Simulation summary

1. NiSiP2 (space group P-4m2, #115), Si_P[0], 32-atom supercell: r²SCAN+rVV10 D(E) averaged from about 0.4 eV below to about 0.4 eV above EF 0.381 states/eV per atom
2. Ni4CuIn (space group F-43m), neutral O interstitial, 24-atom cell: BLYP (remark: not the ground state; doubtful) D(E) averaged from about 0.4 eV below to about 0.4 eV above EF 0.931 states/eV per atom
3. Mg2Ir5CoB2 (magnesium iridium cobalt boride) (space group P4/mbm, #127), Va_Co[0], 40-atom supercell: r2SCAN D(E) averaged from about 0.4 eV below to about 0.4 eV above EF 0.431 states/eV per atom, spin polarization near the Fermi level -18.58 %, cell spin magnetic moment 9.085 μB, maximum spin magnetic moment on a single atom 2.347 μB
4. La2Ir4RhGe3 (lanthanum iridium rhodium germanide) (space group C222, #21), Fe_Ir (site 1 of 3), substitution level 1/12: PBEsol (remark: doubtful: it relaxed to a cell whose proportions differ from the given one's by over 8%) D(E) averaged from about 0.4 eV below to about 0.4 eV above EF 0.626 states/eV per atom
5. La2TiIr4Ge3 (lanthanum titanium iridium germanide) (space group C222, #21), Co_Ir (site 1 of 3), substitution level 1/12: r2SCAN D(E) averaged from about 0.4 eV below to about 0.4 eV above EF 0.649 states/eV per atom
6. La2Cu3PtGe4 (lanthanum copper platinum germanide) (space group P-4m2, #115), Va_La[0], 30-atom supercell: r²SCAN+D3(BJ) D(E) averaged from about 0.4 eV below to about 0.4 eV above EF 0.452 states/eV per atom
7. CoPt2Ni2 intermetallic (space group I4mm, #107), Va_Pt[0] (next to 4 Co, 4 Ni and 4 Pt), 25-atom supercell: EV93 D(E) averaged from about 0.4 eV below to about 0.4 eV above EF 1.270 states/eV per atom, spin polarization near the Fermi level -58.29 %, cell spin magnetic moment 19.18 μB, maximum spin magnetic moment on a single atom 1.926 μB
8. Zr3TiMoC5 (space group Cm), neutral B interstitial, 30-atom cell: HSE06 D(E) averaged from about 0.4 eV below to about 0.4 eV above EF 0.188 states/eV per atom
9. Au4CuInSn6 intermetallic (space group R3, #146): HSE06 D(E) averaged from about 0.4 eV below to about 0.4 eV above EF 0.340 states/eV per atom
10. Nb3Ti5C8 (space group R3m), B substituting for C (site 2 of 8), 4.17% B: r²SCAN+rVV10 D(E) averaged from about 0.4 eV below to about 0.4 eV above EF 0.247 states/eV per atom
11. Co4Cu intermetallic (space group I4/mmm, #139): HSEsol (remark: doubtful: the cells may be in different spin or electronic states, so their differences needn't come from the stated change) D(E) averaged from about 0.4 eV below to about 0.4 eV above EF 0.457 states/eV per atom, spin polarization near the Fermi level -55.85 %, maximum spin magnetic moment on a single atom 1.992 μB
12. Ca2PdCuP2 (space group P-6m2), neutral Ca vacancy, 24-atom cell: HSE06 D(E) averaged from about 0.4 eV below to about 0.4 eV above EF 0.344 states/eV per atom
13. MnAu7In2Sb2 (manganese gold indium antimonide) (space group I4/mmm, #139): r2SCAN (remark: not the ground state) D(E) averaged from about 0.4 eV below to about 0.4 eV above EF 0.390 states/eV per atom, spin polarization near the Fermi level -5.07 %, maximum spin magnetic moment on a single atom 4.480 μB
14. MgFeBi2O6 (magnesium iron bismuth oxide) (space group R3, #146), Sc_Mg, substitution level 1/4: PBEsol D(E) averaged from about 0.4 eV below to about 0.4 eV above EF 0.269 states/eV per atom, spin polarization near the Fermi level -47.48 %, cell spin magnetic moment 15 μB, maximum spin magnetic moment on a single atom 3.791 μB
15. La2FeIn8 (space group P4/mmm): r2SCAN (remark: not the ground state) D(E) averaged from about 0.4 eV below to about 0.4 eV above EF 0.492 states/eV per atom, spin polarization near the Fermi level -12.95 %, maximum spin magnetic moment on a single atom 2.661 μB
16. AuCuSn2 (space group P1): HSE06 D(E) averaged from about 0.4 eV below to about 0.4 eV above EF 0.323 states/eV per atom
17. Ti5GeSi2 (space group Ama2, #40), Hf_Ti (site 4 of 5), substitution level 1/20: r2SCAN D(E) averaged from about 0.4 eV below to about 0.4 eV above EF 0.638 states/eV per atom
18. LaCoIn5 intermetallic (space group P4/mmm, #123), Pd_Co, substitution level 1/4: HSE06 D(E) averaged from about 0.4 eV below to about 0.4 eV above EF 0.364 states/eV per atom
19. CaCuAs (calcium copper arsenide) (space group P-6m2, #187), Va_As[0], 24-atom supercell: HSE06 D(E) averaged from about 0.4 eV below to about 0.4 eV above EF 0.213 states/eV per atom
20. Zr2AuC (zirconium gold carbide) (space group P6_3/mmc, #194), Va_C[0], 32-atom supercell: r2SCAN D(E) averaged from about 0.4 eV below to about 0.4 eV above EF 0.674 states/eV per atom
21. UPdSb2 (uranium palladium antimonide) (space group P4/nmm, #129), Va_Pd[0], 32-atom supercell: r2SCAN (remark: doubtful: the cells may be in different spin or electronic states, so their differences needn't come from the stated change) D(E) averaged from about 0.4 eV below to about 0.4 eV above EF 0.701 states/eV per atom
22. SnPtSe4 (tin platinum selenide) (space group P-3m1, #164), Ga_Sn, substitution level 1/4: rev-vdW-DF2 D(E) averaged from about 0.4 eV below to about 0.4 eV above EF 0.219 states/eV per atom
23. Ta5Nb3C2N2 (space group P3m1), neutral Ta vacancy (site 3 of 5), 48-atom cell: rMS-RPBEl D(E) averaged from about 0.4 eV below to about 0.4 eV above EF 0.399 states/eV per atom
24. HfZrAl4 (space group F-43m), neutral Zr vacancy, 24-atom cell: PBEsol D(E) averaged from about 0.4 eV below to about 0.4 eV above EF 0.413 states/eV per atom